hybrid DFT (HSE06) gives AgMoO8S2 (C2/m, #12) a size of the largest magnetic moment inside any molybdenum atomic sphere of 1.77 μB.
hybrid DFT (HSE06) gives Br12Sn5Tl (C2/m, #12) a size of the largest magnetic moment inside any tin atomic sphere of 0.20 μB and a size of the largest magnetic moment inside any bromine atomic sphere of 0.11 μB.
hybrid DFT (HSE06) gives MgMnSbO6 (P-31c) a size of the largest magnetic moment inside any manganese atomic sphere of 2.74 μB and a size of the largest magnetic moment inside any oxygen atomic sphere of 0.37 μB.
hybrid DFT (HSE06) predicts that K2LiZnF6 (Fm-3m) has a size of the largest magnetic moment inside any zinc atomic sphere of 0.29 μB and a size of the largest magnetic moment inside any fluorine atomic sphere of 0.12 μB.
hybrid DFT (HSE06) predicts that LiNiO4Rh (Imma, #74) has a size of the largest magnetic moment inside any nickel atomic sphere of 1.07 μB, a size of the largest magnetic moment inside any rhodium atomic sphere of 0.66 μB and a size of the largest magnetic moment inside any oxygen atomic sphere of 0.11 μB.
hybrid DFT (HSE06) gives AgCuF3 (P4/mbm) a size of the largest magnetic moment inside any copper atomic sphere of 0.86 μB.
hybrid DFT (HSE06) gives F12Na6Zn (R-3, #148) a size of the largest magnetic moment inside any fluorine atomic sphere of 0.50 μB and a size of the largest magnetic moment inside any zinc atomic sphere of 0.30 μB.
hybrid DFT (HSE06) gives Cu4Li3NiO8 (C2/m, #12) a size of the largest magnetic moment inside any copper atomic sphere of 1.01 μB, a size of the largest magnetic moment inside any nickel atomic sphere of 0.90 μB and a size of the largest magnetic moment inside any oxygen atomic sphere of 0.20 μB.
hybrid DFT (HSE06) predicts that Ba2O6SbSr (Fm-3m, #225) has a size of the largest magnetic moment inside any oxygen atomic sphere of 0.18 μB.
hybrid DFT (HSE06) predicts that AgCs2F6 (I4/mmm, #139) has a size of the largest magnetic moment inside any silver atomic sphere of 0.37 μB and a size of the largest magnetic moment inside any fluorine atomic sphere of 0.24 μB.
hybrid DFT (HSE06) gives Ce3MgRb3Se8 (R-3m, #166) a size of the largest magnetic moment inside any cerium atomic sphere of 1.00 μB.
hybrid DFT (HSE06) predicts that CuPS3 (R-3) has a size of the largest magnetic moment inside any copper atomic sphere of 0.50 μB and a size of the largest magnetic moment inside any sulfur atomic sphere of 0.19 μB.